Computed values

Within HSE06, the (1 0 1) Fe3B2 surface (P4/mbm, No. 127) (7.5 Å thick film) is found to have a D(E) averaged from about 0.2 eV below to about 0.2 eV above E_F of 0.268 states/eV per atom, a spin polarization near the Fermi level of -6.89 % and a maximum spin magnetic moment on a single atom of 3.072 μB.

ScPdIn2 (C2/m, No. 12) was studied in PBEsol (remark: doubtful: it relaxed to a cell whose proportions differ from the given one's by over 8%), where its D(E) averaged from about 0.2 eV below to about 0.2 eV above E_F equals 0.617 states/eV per atom.

Within HSEsol+SOC, the (110) surface of NbRh2Al3 (P4/mmm) (4.2 Å film) is found to have a D(E) averaged from about 0.2 eV below to about 0.2 eV above E_F of 0.361 states/eV per atom.

the (1 0 0) Au2InSn surface (Pmmn, No. 59) (8.5 Å thick film) was studied in HSEsol, where its D(E) averaged from about 0.2 eV below to about 0.2 eV above E_F equals 0.386 states/eV per atom.

A (111) surface slab of YbSn3 (thickness of about 11 Å, with substitution of the outermost Sn by Ge) was studied in PBEsol (remark: doubtful), where its D(E) averaged from about 0.2 eV below to about 0.2 eV above E_F equals 0.509 states/eV per atom.

Within OFR2, the (100) surface of Ti3MoN2 (C2/m) (8.5 Å film) is found to have a D(E) averaged from about 0.2 eV below to about 0.2 eV above E_F of 0.647 states/eV per atom.

Within HSE06, the (1 0 0) CrB-type scandium monosilicide surface (9.9 Å thick film) is found to have a D(E) averaged from about 0.2 eV below to about 0.2 eV above E_F of 0.561 states/eV per atom.

the (1 0 1) MnRh5In4 surface (P4/mmm, No. 123) (6.2 Å thick film) was studied in HSE06, where its D(E) averaged from about 0.2 eV below to about 0.2 eV above E_F equals 0.274 states/eV per atom, its spin polarization near the Fermi level equals -10.61 % and its maximum spin magnetic moment on a single atom equals 4.264 μB.

Within r2SCAN+D3(BJ), the (11-20) surface of Pt2AgCu4 (R3m) (5.4 Å film) is found to have a D(E) averaged from about 0.2 eV below to about 0.2 eV above E_F of 0.346 states/eV per atom.

Within PBEsol, the (1 0 0) HfMoO4 surface (Cmmm, No. 65) (13.4 Å thick film) is found to have a D(E) averaged from about 0.2 eV below to about 0.2 eV above E_F of 0.352 states/eV per atom, a spin polarization near the Fermi level of 96.99 % and a maximum spin magnetic moment on a single atom of 1.217 μB.

Pt5Pd (P4/mmm) was studied in PBEsol, where its D(E) averaged from about 0.2 eV below to about 0.2 eV above E_F equals 1.821 states/eV per atom.

Within r2SCAN, a (001) surface slab of Ni3Bi2Te2 (~12 Å thick, indexed on the ordered crystal's axes) is found to have a D(E) averaged from about 0.2 eV below to about 0.2 eV above E_F of 0.585 states/eV per atom.

Within PBEsol, the (010) surface of CuNi3Sn2Sb (Cm) (6.0 Å film) is found to have a D(E) averaged from about 0.2 eV below to about 0.2 eV above E_F of 0.647 states/eV per atom.

the (1 0 0) YbAg2Si2 surface (I4/mmm, No. 139) (4.1 Å thick film) was studied in PBEsol (remark: doubtful), where its D(E) averaged from about 0.2 eV below to about 0.2 eV above E_F equals 1.331 states/eV per atom.

A (001) surface slab of Hf2IrPd (about 9 Å thick, orientation given in the ordered crystal's axes, with rhodium in place of the outermost iridium) was studied in HSE06, where its D(E) averaged from about 0.2 eV below to about 0.2 eV above E_F equals 0.535 states/eV per atom.

Within LDA, the (110) surface of MgZrPdAg (F-43m) (9.3 Å film) is found to have a D(E) averaged from about 0.2 eV below to about 0.2 eV above E_F of 0.680 states/eV per atom.

Within r2SCAN+SOC, the (1 0 1) RhSn4 surface (P4/nbm, No. 125) (8.5 Å thick film) is found to have a D(E) averaged from about 0.2 eV below to about 0.2 eV above E_F of 0.397 states/eV per atom.

the (1 0 1) NbPd2Al3 surface (P4/mmm, No. 123) (14.1 Å thick film) was studied in MS-PBEl, where its D(E) averaged from about 0.2 eV below to about 0.2 eV above E_F equals 0.400 states/eV per atom.

Within HSE06, the (10-10) C14 TiCr2 surface (8.4 Å thick film) is found to have a D(E) averaged from about 0.2 eV below to about 0.2 eV above E_F of 0.703 states/eV per atom.

A (110) film of Y2ZnIn (about 10 Å thick, with Pb for the outermost In) was studied in PBEsol, where its D(E) averaged from about 0.2 eV below to about 0.2 eV above E_F equals 0.655 states/eV per atom.

Within PBEsol+SOC, a (001) film of Rh3Ni4 (about 12 Å thick ({100} on the underlying cubic axes)) is found to have a D(E) averaged from about 0.2 eV below to about 0.2 eV above E_F of 1.842 states/eV per atom, a maximum spin magnetic moment on a single atom of 0.696 μB and a largest absolute orbital contribution to an atom's magnetic moment of 0.057 μB.

LaPdAgSn2 (P4/nmm) was studied in BLYP, where its D(E) averaged from about 0.2 eV below to about 0.2 eV above E_F equals 0.471 states/eV per atom.

FeCu8 (I4/mmm, No. 139) was studied in HSE12 (remark: not the ground state), where its D(E) averaged from about 0.2 eV below to about 0.2 eV above E_F equals 0.238 states/eV per atom, its spin polarization near the Fermi level equals -12.19 % and its maximum spin magnetic moment on a single atom equals 3.515 μB.

Within r2SCAN, the (10-10) Sc2GeN surface (P63/mmc, No. 194) (13.9 Å thick film) is found to have a D(E) averaged from about 0.2 eV below to about 0.2 eV above E_F of 0.379 states/eV per atom.

The (110) surface of NiCuTe (F-43m) (8.2 Å film) was studied in PBEsol, where its D(E) averaged from about 0.2 eV below to about 0.2 eV above E_F equals 0.524 states/eV per atom.

The (110) surface of LaIr2Al3 (Cmcm) (18.5 Å film) was studied in N12, where its D(E) averaged from about 0.2 eV below to about 0.2 eV above E_F equals 0.541 states/eV per atom.

the (1 1 0) Ca3Pd2Ag surface (P4/mmm, No. 123) (5.0 Å thick film) was studied in BEEF-vdW, where its D(E) averaged from about 0.2 eV below to about 0.2 eV above E_F equals 0.437 states/eV per atom.

the (1 1 0) Heusler ScPd2Al surface (Fm-3m, No. 225) (6.7 Å thick film) was studied in r2SCAN+SOC, where its D(E) averaged from about 0.2 eV below to about 0.2 eV above E_F equals 0.633 states/eV per atom.

Within r2SCAN, the (10-10) surface of Hf2TiAl3 (P63/mmc) (13.9 Å film) is found to have a D(E) averaged from about 0.2 eV below to about 0.2 eV above E_F of 0.901 states/eV per atom.

Within rVV10, a sheet of Ti2ZrMoSe8 (C2/m) (2 layers) is found to have a D(E) averaged from about 0.2 eV below to about 0.2 eV above E_F of 0.431 states/eV per atom, a spin polarization near the Fermi level of 21.56 % and a maximum spin magnetic moment on a single atom of 1.169 μB.

Within MS1, HfTiNi2 (P21/m) is found to have a D(E) averaged from about 0.2 eV below to about 0.2 eV above E_F of 0.616 states/eV per atom.

Within PBEsol, In3Se2 (Fdd2, No. 43) is found to have a D(E) averaged from about 0.2 eV below to about 0.2 eV above E_F of 0.200 states/eV per atom, a G_VRH of 14.53 GPa, a polycrystalline Young's modulus (Hill) of 38.88 GPa, a Poisson's ratio from the Hill-averaged bulk and shear moduli of 0.338, a longitudinal wave speed c_L in a polycrystal of 2.988 km/s and an aggregate shear-wave velocity V_S of 1.477 km/s.